Simulation summary

formula; space group; case; functional; volume per atom [A^3/atom]
AlCoNbNi; F4̄3m; -1% strain applied along the [111] axis; r2SCAN meta-GGA; 13
TaRhPt; P63/mmc; -; OFR2; 15
FeGaInMn; Pmmm; (010) plane strained biaxially by -1%; GGA-PBEsol; 14
C₃Hf₂Ti; I4/mmm; -; PET-OMAD-S (machine-learned potential); 12
Ga5N3O3; Pmm2; -; MACE-MPA-0 (machine-learned potential); 13
BCZr₂; Pmma; -; rSCAN; 14
Mg₃N₄SnSr; Cm; (001) plane strained biaxially by +2.25%; SevenNet-0 (machine-learned potential); 15
Ta2CrIr; P4/mmm; at 8 GPa; GGA-PBEsol; 15